{"compound": "transition state for the gas-phase addition reaction MoOF4 + H2 → MoH(OH)F4", "system": "on the singlet potential energy surface", "method": "ωB97X-D3(BJ)", "imag. freq. (abs. value) [1/cm]": 1542, "length of the additional Mo-H bond between the two reactants [Å]": 1.91, "Mayer bond order of the additional Mo–H bond between the two reactants": 0.23, "Hirshfeld charge of the first reactant fragment [e]": -0.07}
{"compound": "MoO2I2 + SiH(CH3)3 → MoH(O)2I + SiI(CH3)3 TS (ligand exchange, gas phase)", "system": "on the singlet potential energy surface", "method": "ωB97X-D3(BJ)", "imag. freq. (abs. value) [1/cm]": 154, "length of the additional Mo-Si bond between the two reactants [Å]": 3.31, "Mayer bond order of the additional Mo–Si bond between the two reactants": 0.16, "Hirshfeld charge of the first reactant fragment [e]": -0.16}
{"compound": "gas-phase transition state leading from SiCl3(CH2CH2CH3) and cyclic CH2SiH2CH2SiH2 to SiCl2(CH2CH2CH3)(CH2SiH2CH2SiH2Cl)", "system": "singlet path; second reactant: a molecular model of a carbosilane ring of two Si; surface modeled: a low-k organosilicate", "method": "ωB97X-D3(BJ)", "imag. freq. (abs. value) [1/cm]": 83, "length of the additional Cl-Si bond between the two reactants [Å]": 2.93, "Mayer bond order of the additional Cl–Si bond between the two reactants": 0.19, "Hirshfeld charge of the first reactant fragment [e]": -0.27}
{"compound": "transition state of the gas-phase reaction CoCp(CO)2 + Si(OH)4 → Co(OSi(OH)3)(CO)2 + CpH", "system": "singlet path; second reactant: a molecular model of a silanol, in a model with no Si-H; surface modeled: silica", "method": "ωB97X-D3(BJ)", "imag. freq. (abs. value) [1/cm]": 1143, "Hirshfeld charge of the first reactant fragment [e]": 0.13}
{"compound": "Co(CH2CHCH2)(CO)3 + SiH2Cl2 → CoCl(CO)3 + SiH2ClCH2CHCH2 TS (ligand exchange, gas phase)", "system": "on the singlet potential energy surface", "method": "ωB97X-D3(BJ)", "imag. freq. (abs. value) [1/cm]": 129, "Hirshfeld charge of the first reactant fragment [e]": 0.46}
{"compound": "TaF5 + SiCl4 → TaClF4 + SiCl3F TS (ligand exchange, gas phase)", "system": "on the singlet potential energy surface", "method": "ωB97X-D3(BJ)", "imag. freq. (abs. value) [1/cm]": 90, "Hirshfeld charge of the first reactant fragment [e]": -0.01}
{"compound": "SiCl(CH3)3 + BH3 → SiH(CH3)3 + BH2Cl TS (ligand exchange, gas phase)", "system": "on the singlet potential energy surface", "method": "ωB97X-D3(BJ)", "imag. freq. (abs. value) [1/cm]": 232, "length of the additional Si-B bond between the two reactants [Å]": 2.47, "Mayer bond order of the additional Si–B bond between the two reactants": 0.18, "Hirshfeld charge of the first reactant fragment [e]": 0.21}
{"compound": "transition state for the gas-phase addition reaction RuO4 + H2 → RuH(O)3(OH)", "system": "on the singlet potential energy surface", "method": "ωB97X-D3(BJ)", "imag. freq. (abs. value) [1/cm]": 2150, "length of the additional Ru-H bond between the two reactants [Å]": 1.90, "Mayer bond order of the additional Ru–H bond between the two reactants": 0.20, "Hirshfeld charge of the first reactant fragment [e]": -0.01}
{"compound": "the transition state of the gas-phase reaction Ru(C2H5)Cp(CO)2 + Si(OH)4 → Ru(OSi(OH)3)(C2H5)(CO)2 + CpH", "system": "singlet path; second reactant: a molecular model of a silanol, in a model with no Si-H; surface modeled: silica", "method": "ωB97X-D3(BJ)", "remark": "another of the model's groups binds in the highest saddle, which may lie too low", "imag. freq. (abs. value) [1/cm]": 1382, "length of the additional Ru-O bond between the two reactants [Å]": 2.23, "Mayer bond order of the additional Ru–O bond between the two reactants": 0.28, "Hirshfeld charge of the first reactant fragment [e]": 0.05}
{"compound": "transition state for the gas-phase addition reaction OsO4 + H2 → OsH(O)3(OH)", "system": "on the singlet potential energy surface", "method": "ωB97X-D3(BJ)", "imag. freq. (abs. value) [1/cm]": 2069, "length of the additional Os-H bond between the two reactants [Å]": 1.93, "Mayer bond order of the additional Os–H bond between the two reactants": 0.20, "Hirshfeld charge of the first reactant fragment [e]": -0.03}
{"compound": "the transition state of the gas-phase protolysis SiHCl3 + N2H4 → SiCl3NHNH2 + H2", "system": "singlet path", "method": "ωB97X-D3(BJ)", "imag. freq. (abs. value) [1/cm]": 1493, "length of the additional Si-H bond between the two reactants [Å]": 1.87, "Mayer bond order of the additional Si–H bond between the two reactants": 0.18, "Hirshfeld charge of the first reactant fragment [e]": -0.17}
{"compound": "transition state of the gas-phase reaction Al(CH3)3 + cyclo[NHSiH2NHSiH2] → Al(cyclo[NSiH2NHSiH2])(CH3)2 + CH4", "system": "singlet path; second reactant: a molecular model of a silazane ring of two Si; surface modeled: silicon nitride", "method": "ωB97X-D3(BJ)", "imag. freq. (abs. value) [1/cm]": 1480, "length of the additional Al-H bond between the two reactants [Å]": 1.77, "Mayer bond order of the additional Al–H bond between the two reactants": 0.19, "Hirshfeld charge of the first reactant fragment [e]": -0.02}
{"compound": "activated complex of the gas-phase reaction in which SiH2Cl2 silylates MoOCl4 to yield MoO(SiHCl2)Cl3 and HCl", "system": "on the singlet potential energy surface", "method": "ωB97X-V", "imag. freq. (abs. value) [1/cm]": 949, "length of the additional Mo-H bond between the two reactants [Å]": 1.95, "Mayer bond order of the additional Mo–H bond between the two reactants": 0.24, "Hirshfeld charge of the first reactant fragment [e]": -0.06}
{"compound": "transition state for the gas-phase addition reaction WO2Cl2 + Si2H6 → WO(SiH3O)(SiH3)Cl2", "system": "on the singlet potential energy surface", "method": "ωB97X-D3(BJ)", "imag. freq. (abs. value) [1/cm]": 224, "length of the additional W-Si bond between the two reactants [Å]": 2.84, "Mayer bond order of the additional W–Si bond between the two reactants": 0.28, "Hirshfeld charge of the first reactant fragment [e]": -0.13}
{"compound": "HfF4 + Si2H6 → HfHF3 + SiH3SiH2F TS (ligand exchange, gas phase)", "system": "on the singlet potential energy surface", "method": "ωB97X-D3(BJ)", "imag. freq. (abs. value) [1/cm]": 202, "length of the additional Hf-Si bond between the two reactants [Å]": 3.03, "Mayer bond order of the additional Hf–Si bond between the two reactants": 0.17, "Hirshfeld charge of the first reactant fragment [e]": -0.10}
{"compound": "the transition state of the gas-phase ligand exchange SiH(CH3)3 + BH3 → SiH2(CH3)2 + BH2CH3", "system": "singlet path", "method": "ωB97X-D3(BJ)", "imag. freq. (abs. value) [1/cm]": 243, "length of the additional Si-B bond between the two reactants [Å]": 2.38, "Mayer bond order of the additional Si–B bond between the two reactants": 0.25, "Hirshfeld charge of the first reactant fragment [e]": 0.22}